First-principles data

r²SCAN+rVV10 predicts that a-Si67H20N7C6 (mass density 2.205 g cm⁻³) (remark: a learned potential made the glass; the alloy has partly unmixed) has a specific heat capacity in the harmonic approximation at 100 K of 0.305 J/(g K), a specific heat capacity in the harmonic approximation at 150 K of 0.481 J/(g K), a specific heat capacity in the harmonic approximation at 200 K of 0.618 J/(g K), a specific heat capacity in the harmonic approximation at 250 K of 0.720 J/(g K), a specific heat capacity in the harmonic approximation at room temperature of 0.796 J/(g K) and a specific heat capacity in the harmonic approximation at 400 K of 0.899 J/(g K).
r²SCAN+rVV10 gives a-C (mass density 3.4 g cm⁻³) (remark: a learned potential made the glass; the glass is under strong stress) a specific heat capacity in the harmonic approximation at 500 K of 1.16 J/(g K) and a specific heat capacity in the harmonic approximation at 600 K of 1.36 J/(g K).